First-principles data

WAlO4 (Cmmm), In replacing W (In_{W}), 1/4 substitution by LAK (remark: doubtful: it includes the strain energy of another functional's geometry) → substitution energy 1.38 eV
K2PtCl6-type Rb2ZrCl6, neutral vacant Rb site (Va_{Rb}), 36-atom supercell, referenced to the pure elements by LDA (remark: doubtful: it includes the strain energy of another functional's geometry) → formation energy 5.64 eV
MgPb3S2Se2 (R3m), Ge replacing Pb (Ge_{Pb}) (next to 6 S), 1/12 substitution by HSE06 (remark: doubtful: it includes the strain energy of another functional's geometry) → substitution energy 0.96 eV
Cu2Ni3Sn2 (Cm), (010) facet, 9.7 Å thick by PBEsol → surface energy 1.34 J/m²
HfZr2B6 (P-31m), neutral vacant B site (Va_{B}), 27-atom supercell, referenced to the pure elements by PET-MAD-S 1.6 (machine-learned potential) → formation energy 2.52 eV
AcHO2 (P2_1) by optB86b-vdW → computed band gap 3.49 eV
CoNiCuAl3 (P4mm) by PBEsol → net magnetic moment 0.06 μB per atom
Sr2GeO4 (P21/c), Nb substituting for Ge, 1 in 4 by r2SCAN → net spin moment of the cell 0.999 μB, largest spin moment on one atom 0.625 μB
TaPdNiTe3 (P2_1/m), two-dimensional structure, 2-layer-thick film by N12 → density of states within about 0.2 eV of the Fermi level 0.380 states/eV per atom
V2WMo2 (R-3m) by PBEsol → volume 14.4 Å³ per atom
Nb4Ru5Zn (P4/mmm), neutral Zn vacancy, 40-atom cell, from the pure elements by r2SCAN+D3(BJ)-ATM → formation energy 1.92 eV
LiSrP (P-6m2), (11-20) facet, 6.4 Å thick by HISS → ionization potential 3.55 eV
AgNiSO4F (P-1), neutral Ni vacancy (site 1 of 2), 32-atom cell by PBEsol (remark: doubtful: the moment doesn't fit the electron count, so bands are partly filled on this k-mesh) → net spin moment of the cell 3.778 μB, largest spin moment on one atom 1.693 μB
tetragonal Pt3Al (P4/mbm), Ga replacing Pt (Ga_{Pt}) (site 2 of 3), 1/24 substitution by r2SCAN → lattice constant a 5.459 Å, lattice constant c 7.910 Å, mean distance from the doped site to its 13 nearest neighbours 2.802 Å, change in volume per atom -0.100 %
MgCdZn2Se4 (Cm), (010) facet, 8.2 Å thick by LDA → computed band gap 1.77 eV
Y3RuAu2 (P4/mmm), (101) surface, 9.9 Å film by r2SCAN → work function 3.23 eV